Simulation summary

At the r2SCAN+rVV10 level, a Ga atom (bonded to 3 Br, and to O of the surface) of intact adsorbed GaBr3 on OH-terminated α-cristobalite SiO₂(101) bearing 4.9 single Si–OH groups per square nanometer (coverage 0.61 per nm²) shows a shortest bond length Ga-Br of 2.27 Å, a longest bond length Ga-Br of 2.31 Å, a bond length Ga-O (to the surface) of 2.01 Å and a height above the adsorbate-free surface's top heavy atom of 1.9 Å.